Simulation summary

## Mg$_{2}$PdAl$_{3}$ (P6$_{3}$/mmc)
r²SCAN results
small-sphere absorption in water over the 400–700 nm range: 11 μm²/μm³
small-sphere absorption in water over the 700–1350 nm range: 3.4 μm²/μm³

## ordered Rb$_{0.5}$Na$_{0.5}$TlCl$_{2}$ (P2/m)
r2SCAN+rVV10 results
electric field gradient V$_{zz}$ at Rb: -2.44 ×10²¹ V/m²
(V$_{xx}$ − V$_{yy}$)/V$_{zz}$ at the Rb site: 0.37
modulus of the rubidium nuclear quadrupole coupling e²Qq/h: 7.88 MHz
Rb NQR frequency ν$_{NQR}$ (highest line): 4.03 MHz
electric field gradient V$_{zz}$ at Na: 0.21 ×10²¹ V/m²
(V$_{xx}$ − V$_{yy}$)/V$_{zz}$ at the Na site: 0.68

## Sm-123 (Ba2SmCu3O7)
r²SCAN results
maximum ρλ over the transport axes: 513 ×10⁻¹⁶ Ω m²

## SrLaTe$_{2}$ (R$\bar{3}$m)
r2SCAN+rVV10 results
interband ε$_{2}$ averaged over 800–2500 nm: 3.2

## TcP4 (Pbca)
r²SCAN results
shortest P–P distance: 2.18 Å
nearest-neighbour bond length d(Tc–P): 2.34 Å

## CaPdCuAs2 (I-4m2)
r²SCAN results
N_3d(E$_{F}$) of Ca in states/(eV·Ca atom): 0.14
N_4d(E$_{F}$) of Pd in states/(eV·Pd atom): 0.24
N_3d(E$_{F}$) of Cu in states/(eV·Cu atom): 0.094
N_4s(E$_{F}$) of As in states/(eV·As atom): 0.031
N_4p(E$_{F}$) of As in states/(eV·As atom): 0.28

## Ac$_{2}$(CN$_{2}$)Se$_{2}$ (C2/m)
r2SCAN shifted to the HSE06 gap results
b-axis refractive index at 589 nm: 2.21
refractive index at 21° from [001] at a wavelength of 589 nm: 2.29
n(589 nm) at 14° from the a axis: 2.54

## Zr$_{5}$Pb$_{3}$O (P6$_{3}$/mcm)
r²SCAN results
Im ε$_{inter}$ at ħω = 0.5 eV: 40
Im ε$_{inter}$ at ħω = 0.75 eV: 25
Im ε$_{inter}$ at ħω = 1 eV: 20
Im ε$_{inter}$ at ħω = 1.25 eV: 18
Im ε$_{inter}$ at ħω = 1.5 eV: 20
Im ε$_{inter}$ at ħω = 2 eV: 18

## BaScGa (P4/nmm)
r²SCAN results
nearest-neighbour bond length d(Sc–Ga): 2.83 Å
nearest-neighbour bond length d(Ba–Ga): 3.43 Å

## Ir$_{2}$AgB$_{2}$ (I4/mmm)
r²SCAN results
N_5d(E$_{F}$) of Ir in states/(eV·Ir atom): 0.31
N_4d(E$_{F}$) of Ag in states/(eV·Ag atom): 0.072
N_2p(E$_{F}$) of B in states/(eV·B atom): 0.13

## Mg$_{7}$IrPt$_{2}$ (P3m1)
r²SCAN results
Im ε$_{inter}$ at ħω = 0.5 eV: 68
Im ε$_{inter}$ at ħω = 0.75 eV: 28
Im ε$_{inter}$ at ħω = 1 eV: 28
Im ε$_{inter}$ at ħω = 1.25 eV: 34
Im ε$_{inter}$ at ħω = 1.5 eV: 28
Im ε$_{inter}$ at ħω = 2 eV: 17

## double perovskite Sr2AlTaO6 (Fm-3m)
r²SCAN results
electric field gradient V$_{zz}$ at Sr: 0.00 ×10²¹ V/m²
electric field gradient V$_{zz}$ at Al: 0.00 ×10²¹ V/m²
electric field gradient V$_{zz}$ at Ta: 0.00 ×10²¹ V/m²
electric field gradient V$_{zz}$ at O: 2.11 ×10²¹ V/m²
(V$_{xx}$ − V$_{yy}$)/V$_{zz}$ at the O site: 0.00
modulus of the oxygen nuclear quadrupole coupling e²Qq/h: 1.31 MHz